First-principles data

Within GGA-PBEsol, UCuP2 in I4/mmm (+3% biaxial strain in the (001) plane) is found to have a strain normal to the (001) plane of -3.851 %.
Within r²SCAN, HfTaV2O6 in R3 (at 10 GPa) is found to have a density of states within about 0.2 eV of the Fermi level of 0.323 states/eV per atom, a spin polarisation near the Fermi level of 97.74 % and a largest spin moment on one atom of 2.341 μB.
Within r²SCAN, monoclinic LiS8 in Cm (at a pressure of 1.5 GPa) is found to have a lattice constant a of 10.12 Å, a lattice constant b of 7.562 Å, a lattice constant c of 6.126 Å, a density of 2.343 g/cm³, a mean distance to the nearest neighbour of 1.957 Å and a shortest distance from S to its first shell of neighbours of 1.875 Å.
Within LDA, monoclinic Sn2PtTiS8 in P2/m is found to have a calculated band gap of 0.26 eV.